r²SCAN gives WPd3 in I4/mmm (+1% uniaxial strain along [110]) (remark: without LO-TO splitting) a maximum zone-center phonon frequency (no LO-TO splitting) of 229 cm-1.
r²SCAN gives Ga₃N₂As in P6₃mc, no. 186 a unit cell dimension a of 3.431 Å, a c of 17.30 Å, a crystal density of 5.878 g/cm^3 and an average distance from each atom to its closest neighbor of 2.029 Å.
HSE06 predicts that TaNbCo₆ in Fm-3m, no. 225 (+2% (110) biaxial strain) has a computed VBM–CBM gap of 0.00 eV.
r²SCAN predicts that BiVO₄ in C2, no. 5 has a unit cell dimension a of 7.733 Å, a b of 5.484 Å, a c of 5.263 Å, a crystal density of 5.803 g/cm^3, an average distance from each atom to its closest neighbor of 1.781 Å and a mean Bi–neighbor distance (4 nearest neighbors) of 2.237 Å. Measurements on BiVO4 (pucherite, Pbcn) find a density of 6.57 g/cm³ (calculated from X-ray cell).
HSE06 predicts that Cr₅Te in Cmmm, no. 65 (at a pressure of 8 GPa) has a volume per atom of 12.1 Å³ per atom.
r²SCAN gives NaCl-type BaO a Hill shear modulus of 37.39 GPa, a Young's modulus (Voigt–Reuss–Hill average) of 96.41 GPa, a structural energy difference relative to the P63/mmc form of -15.40 meV per atom, a Hill-averaged Poisson ratio of 0.289 and an isotropic aggregate VP of 4.591 km s⁻¹. Measurements on it find a shear modulus of 36.7 GPa (rock salt, 280 K, adiabatic, Hill average of single-crystal constants, ultrasonic pulse), a Poisson's ratio of 0.287 (rock salt, 296 K, adiabatic, Hill average of single-crystal constants, ultrasonic pulse) and a longitudinal speed of sound of 4.489 km/s (rock salt, 280 K, adiabatic, Hill average of single-crystal constants, ultrasonic pulse).
r2SCAN+D3(BJ) gives Li2CdI4 in Cmmm a static dielectric constant κ of 12.8.
HSE06 gives Ag2AuIn in P4/mmm a volume per atom of 18.5 Å³ per atom.
N12 gives Mg₂HgSSe₂ in P3m1, no. 156 a lowest q = 0 optical phonon frequency ν_opt (minus sign if imaginary) of 35.80 cm-1.
HSE06 predicts that NiGe in P63/mmc has a DOS within ~0.2 eV of EF of 0.366 states/eV per atom and an average electron speed at the Fermi level of 9.098 10⁵ m/s.
r²SCAN predicts that Hg₂Zn₃S₂Te₃ in Imm2, no. 44 ([100] axis strained uniaxially by +2%) has a longest Te–X distance (X = first-shell neighbor) of 2.803 Å and a mean ε_trans of -0.630 %.
HSE06 gives In₃Al₂P₄As in R3m, no. 160 a computed VBM–CBM gap of 1.90 eV.
SevenNet-l3i5 (machine-learned potential) predicts that Mg₄ZnSe₅ in R3m, no. 160 (lattice parameters set to Mg₄ZnS₅ values) has a lowest q = 0 optical phonon frequency ν_opt (minus sign if imaginary) of 18.12 cm-1.
PET-OMat-S (machine-learned potential) gives Zr₂Pd in C2/m, no. 12 a ΔEf of -0.49 eV per atom.
rev-vdW-DF2 gives LiSnP in P3m1, no. 156 a computed smallest direct gap of 1.347 eV.
PBEsol predicts that Ti₂W in P-3m1, no. 164 has a DOS within ~0.2 eV of EF of 1.387 states/eV per atom, an average electron speed at the Fermi level of 2.794 10⁵ m/s, a ħω_p (directional average) of 5.276 eV, a Drude ħω_p (ab-plane component) of 4.553 eV, a Drude ħω_p (c-axis component) of 6.485 eV and a ⟨ρλ⟩ (orientational average) of 6.651 10⁻¹⁶ Ω m².